Crystal, Case, Method, Remark, "A_iso(14N) of the atom with the highest spin population, q = +2 [MHz]"
"V_O–N complex near the a-SiO2/a-InGaZnO4 interface, model 2", "a-InGaZnO4 side of interface 1, d = 2.3 Å", HSE06 hybrid DFT, one site in one model; this method missed its lab check, 21.5